DFT (LDA) gives tetragonal PtCoIr2 [P4mm] (up-down-up-down spin configuration) (remark: doubtful) an energy relative to the parallel start of 67.53 meV per Co atom.
DFT-PBEsol gives orthorhombic Pd5Co [Cmmm] (120° spiral magnetic order) (remark: doubtful) an energy relative to the parallel start of 140.9 meV per Co atom.